{"compound": "monoclinic Ga2SeTe2", "space_group": "Cc", "system": "ε_biax = -1% in the (010) plane", "method": "GGA-PBEsol", "lowest zone-centre optic mode frequency (negative when imaginary) [cm⁻¹]": 36.16}
{"compound": "monoclinic CdCu2SSnTe3", "space_group": "Cm", "system": "at p = 0.5 GPa", "method": "HISS+SOC", "V/N [Å^3/atom]": 27.4}
{"compound": "monoclinic CoFe2Pt3", "space_group": "P2/m", "method": "WC", "net magnetization [Bohr magnetons per atom]": 1.50}
{"compound": "wurtzite CdTe", "space_group": "P63mc", "system": "+1% uniaxial strain along [0001], other dimensions held", "method": "HSE", "lowest zone-centre optic mode frequency (negative when imaginary) [cm⁻¹]": 31.35}
{"compound": "SrSe2", "space_group": "C2/c", "system": "on the lattice of SrS2", "method": "B3PW91", "calculated bandgap energy [eV]": 1.68}
{"compound": "MoGeO2", "space_group": "C2/m", "method": "r²SCAN", "remark": "without LO-TO splitting", "highest phonon wavenumber at q = 0 (without LO–TO splitting) [cm⁻¹]": 595}
{"compound": "monoclinic Mo2Ni6Ru3W", "space_group": "C2/m", "method": "SevenNet-l3i5 (machine-learned potential)", "V/N [Å^3/atom]": 12.8}
{"compound": "tetragonal CuNi2Sn", "space_group": "I4/mmm", "method": "r²SCAN", "density of electronic states g(E) within roughly 0.2 eV on either side of the Fermi level [states/eV per atom]": 0.549, "Fermi-surface average of v_F [10⁵ m/s]": 5.355}
{"compound": "tetragonal MoNNb", "space_group": "P4/nmm", "system": "ε_biax = +1% in the (001) plane", "method": "HSE", "calculated bandgap energy [eV]": 0.00}
{"compound": "LuBiO3", "space_group": "R-3", "system": "at 8 GPa", "method": "GGA-PBEsol", "lowest zone-centre optic mode frequency (negative when imaginary) [cm⁻¹]": 116.0, "⟨ε_∞⟩": 5.921, "direction-averaged n(0)": 2.433, "n_e − n_o": -0.004}
{"compound": "monoclinic AsIn6PSb4", "space_group": "C2", "method": "r²SCAN", "maximum zone-centre vibrational frequency of the computational cell [cm⁻¹]": 293.8, "enthalpy of mixing ΔH_mix from the C222 end members In6PAs5 and In6PSb5 [meV per atom]": 3.830}
{"compound": "In3Ga3SeS2Te3", "space_group": "P1", "method": "rVV10", "unit-cell parameter a [Å]": 6.699, "cell parameter along the b axis [Å]": 6.760, "c lattice constant [Å]": 8.367, "theoretical density [g cm⁻³]": 5.133, "average nearest-neighbor distance ⟨d_NN⟩ [Å]": 2.558}
{"compound": "monoclinic BrCl3Sr4Te2", "space_group": "Cm", "method": "HSE06+D3(BJ)", "incompressibility [GPa]": 37}
{"compound": "rhombohedral Ba2CuFO2", "space_group": "R-3m", "system": "(0001)-plane biaxial strain: +2%, cell clamped out of plane", "method": "GGA-PBEsol", "ε(0)": 16.4}
{"compound": "cubic CuSn2", "space_group": "Fm-3m", "system": "with the lattice vectors of PdSn2", "method": "M06-SX", "remark": "doubtful", "density of electronic states g(E) within roughly 0.2 eV on either side of the Fermi level [states/eV per atom]": 0.428, "Fermi-surface average of v_F [10⁵ m/s]": 13.08}
{"compound": "Sc3InN4", "space_group": "I4/mmm", "system": "at 3 GPa", "method": "WC", "calculated smallest direct gap [eV]": 0.653}
{"compound": "Ir2InGa", "space_group": "P4/mmm", "method": "MACE-MPA-0 (machine-learned potential)", "V/N [Å^3/atom]": 15.6}
{"compound": "hexagonal AuIn2LiO4", "space_group": "P-6m2", "system": "at p = 4 GPa", "method": "HSE", "V/N [Å^3/atom]": 13.6}
{"compound": "monoclinic BeMgPbSnTe4", "space_group": "P2/m", "method": "GGA-PBEsol", "calculated bandgap energy [eV]": 0.00}
{"compound": "cubic As4Sn3Y", "space_group": "Pm-3m", "method": "OFR2", "remark": "doubtful", "density of electronic states g(E) within roughly 0.4 eV on either side of the Fermi level [states/eV per atom]": 0.322}
{"compound": "tetragonal ordered Sc0.2Al0.8N", "space_group": "I-4m2", "method": "GGA-PBEsol", "enthalpy of formation [eV per atom]": -1.49}
{"compound": "PbHg2ZnS4", "space_group": "R3m", "method": "r2SCAN+rVV10", "CBM effective mass [m₀]": 0.16}
{"compound": "Ba3Sr3Se2Te4", "space_group": "C2", "method": "optPBE-vdW", "remark": "doubtful", "CBM effective mass [m₀]": 0.40}
{"compound": "orthorhombic ordered In0.5Al0.5Se", "space_group": "Pnma", "method": "PET-OMat-S (machine-learned potential)", "remark": "doubtful", "average lattice thermal conductivity at 300 K [W/(m·K)]": 0.773, "average κ_L at 300 K (isotopically pure) [W/(m·K)]": 0.781}
{"compound": "Mg4Te3S", "space_group": "Cm", "method": "GGA-PBEsol", "directionally averaged hole effective mass (harmonic mean) [m₀]": 0.498, "Voigt–Reuss–Hill shear modulus [GPa]": 12.06, "Young's modulus (Voigt–Reuss–Hill average) [GPa]": 32.78, "maximum zone-centre vibrational frequency of the computational cell [cm⁻¹]": 307.5, "enthalpy of mixing ΔH_mix from the P63mc end members MgTe and MgS [meV per atom]": 35.14, "Poisson's ratio ν_H in the Hill approximation": 0.359}
{"compound": "tetragonal C4HfSi3", "space_group": "P-4m2", "system": "with the lattice vectors of TiSi3C4", "method": "GFN1-xTB (tight binding)", "calculated bandgap energy [eV]": 1.02}
{"compound": "monoclinic NbP2", "space_group": "C2/m", "system": "ε_biax = +1% in the (001) plane", "method": "r²SCAN", "remark": "without LO-TO splitting", "highest phonon wavenumber at q = 0 (without LO–TO splitting) [cm⁻¹]": 433}
{"compound": "hexagonal HfMo2S8W", "space_group": "P-6m2", "method": "r2SCAN+D3(BJ)", "enthalpy of formation [eV per atom]": -1.13}
{"compound": "triclinic Br4GaHg", "space_group": "P-1", "system": "at p = 6 GPa", "method": "rVV10", "remark": "without LO-TO splitting", "highest phonon wavenumber at q = 0 (without LO–TO splitting) [cm⁻¹]": 290}
{"compound": "ZnGdPtGe2", "space_group": "I-4m2", "method": "SevenNet-l3i5 (machine-learned potential)", "remark": "without LO-TO splitting", "highest phonon wavenumber at q = 0 (without LO–TO splitting) [cm⁻¹]": 253}
{"compound": "Mg2LaZn2", "space_group": "I4/mmm", "method": "HSE", "remark": "without LO-TO splitting", "highest phonon wavenumber at q = 0 (without LO–TO splitting) [cm⁻¹]": 255}
{"compound": "trigonal AgCu2Ru3", "space_group": "P3m1", "system": "with the lattice vectors of Ru3Ir2Ag", "method": "r2SCAN+rVV10", "density of electronic states g(E) within roughly 0.2 eV on either side of the Fermi level [states/eV per atom]": 0.866, "spin polarization around the Fermi energy [%]": -7.26, "largest atomic spin magnetic moment [μB]": 1.150}